r2SCAN+SOC gives AgNb(PO4)2 (No. 12) (remark: The holes are so heavy that they may hop rather than move in bands, which the calculation assumes) a conductivity-to-relaxation-time ratio (undoped, most conductive direction, 900 K) of 0.00035 ×10¹⁸ per Ω m s, a second-largest principal value of intrinsic σ/τ at 900 K of 8e-05 ×10¹⁸ per Ω m s and a smallest principal value of intrinsic σ/τ at 900 K of 3.9e-05 ×10¹⁸ per Ω m s.

r2SCAN+SOC predicts that BaAg2SnSe2S2 (C2) (remark: The undoped crystal's own electrons and holes change the coefficient by 10 μV/K or more up to 10¹⁸ per cm³ at 900 K, and the second set's often at heavier doping and lower temperature too. Those values hang on the gap, and on giving electrons and holes the same relaxation time. r2SCAN usually makes a gap too narrow. HSE06 gives these bands a gap of 1.10 eV) has a conductivity-to-relaxation-time ratio (undoped, most conductive direction, 300 K) of 1.3e-05 ×10¹⁸ per Ω m s, a conductivity-to-relaxation-time ratio (undoped, most conductive direction, 600 K) of 0.011 ×10¹⁸ per Ω m s, a conductivity-to-relaxation-time ratio (undoped, most conductive direction, 900 K) of 0.13 ×10¹⁸ per Ω m s, a second-largest principal value of intrinsic σ/τ at 300 K of 1.1e-05 ×10¹⁸ per Ω m s, a second-largest principal value of intrinsic σ/τ at 600 K of 0.0089 ×10¹⁸ per Ω m s and a second-largest principal value of intrinsic σ/τ at 900 K of 0.11 ×10¹⁸ per Ω m s.

r2SCAN+SOC predicts that TiCoP (No. 62) (remark: The undoped crystal's own electrons and holes change the coefficient by 10 μV/K or more up to 10²¹ per cm³ at 300 K, up to 10²¹ at 600 K and up to 10²¹ at 900 K, and the second set's often at heavier doping and lower temperature too. Those values, of which some even have their sign reversed, hang on the overlap, and on giving electrons and holes the same relaxation time. r2SCAN can close a real gap. HSE06 gives these bands no gap) has a σ_a/τ (undoped, 300 K) of 17 ×10¹⁸ per Ω m s, a σ_a/τ (undoped, 600 K) of 19 ×10¹⁸ per Ω m s, a σ_a/τ (undoped, 900 K) of 23 ×10¹⁸ per Ω m s, a relaxation-time-normalized electrical conductivity of the undoped crystal parallel to the b axis at 300 K of 26 ×10¹⁸ per Ω m s, a relaxation-time-normalized electrical conductivity of the undoped crystal parallel to the b axis at 600 K of 37 ×10¹⁸ per Ω m s and a relaxation-time-normalized electrical conductivity of the undoped crystal parallel to the b axis at 900 K of 48 ×10¹⁸ per Ω m s.

HSE06+SOC predicts that CuGeSiP3 (Cm) has an undoped electrical conductivity over relaxation time at 300 K of 0.0023 ×10¹⁸ per Ω m s, an undoped electrical conductivity over relaxation time at 600 K of 0.26 ×10¹⁸ per Ω m s and an undoped electrical conductivity over relaxation time at 900 K of 1.6 ×10¹⁸ per Ω m s.

r2SCAN+SOC predicts that CuGa5S8 (No. 111) has an undoped electrical conductivity over relaxation time at 900 K of 0.0024 ×10¹⁸ per Ω m s.

HSE06+SOC predicts that BaGe7P12 (No. 148) has an undoped electrical conductivity over relaxation time at 900 K of 0.00076 ×10¹⁸ per Ω m s.

HSE06+SOC predicts that In6S7 (No. 11) has an undoped electrical conductivity over relaxation time at 600 K of 0.0013 ×10¹⁸ per Ω m s and an undoped electrical conductivity over relaxation time at 900 K of 0.033 ×10¹⁸ per Ω m s.

r2SCAN+SOC gives BiScO4 (No. 13) a conductivity-to-relaxation-time ratio (undoped, most conductive direction, 900 K) of 0.00084 ×10¹⁸ per Ω m s, a second-largest principal value of intrinsic σ/τ at 900 K of 0.00083 ×10¹⁸ per Ω m s and a smallest principal value of intrinsic σ/τ at 900 K of 0.00039 ×10¹⁸ per Ω m s.

HSE06+SOC predicts that ScAuGe (No. 186) has an undoped electrical conductivity over relaxation time at 300 K of 28 ×10¹⁸ per Ω m s, an undoped electrical conductivity over relaxation time at 600 K of 32 ×10¹⁸ per Ω m s and an undoped electrical conductivity over relaxation time at 900 K of 38 ×10¹⁸ per Ω m s.

r2SCAN+SOC predicts that Cu2CdSnTe3S (No. 8) (remark: The undoped crystal's own electrons and holes change the coefficient by 10 μV/K or more up to 10¹⁸ per cm³ at 300 K, up to 10¹⁹ at 600 K and up to 10²⁰ at 900 K, and the second set's often at heavier doping and lower temperature too. Those values, of which some even have their sign reversed, hang on the gap, and on giving electrons and holes the same relaxation time. r2SCAN usually makes a gap too narrow. HSE06 gives these bands a gap of 0.62 eV) has a conductivity-to-relaxation-time ratio (undoped, most conductive direction, 300 K) of 0.12 ×10¹⁸ per Ω m s, a conductivity-to-relaxation-time ratio (undoped, most conductive direction, 600 K) of 1.1 ×10¹⁸ per Ω m s, a conductivity-to-relaxation-time ratio (undoped, most conductive direction, 900 K) of 3.0 ×10¹⁸ per Ω m s, a second-largest principal value of intrinsic σ/τ at 300 K of 0.090 ×10¹⁸ per Ω m s, a second-largest principal value of intrinsic σ/τ at 600 K of 0.85 ×10¹⁸ per Ω m s and a second-largest principal value of intrinsic σ/τ at 900 K of 2.3 ×10¹⁸ per Ω m s.

HSE06+SOC gives ZrOTe (No. 129) an undoped electrical conductivity over relaxation time at 600 K of 0.00043 ×10¹⁸ per Ω m s and an undoped electrical conductivity over relaxation time at 900 K of 0.025 ×10¹⁸ per Ω m s.

HSE06+SOC gives Sc4OsCl4 (No. 15) (remark: The electrons are so heavy that they may hop rather than move in bands, which the calculation assumes) an undoped electrical conductivity over relaxation time at 600 K of 3.8e-05 ×10¹⁸ per Ω m s and an undoped electrical conductivity over relaxation time at 900 K of 0.0038 ×10¹⁸ per Ω m s.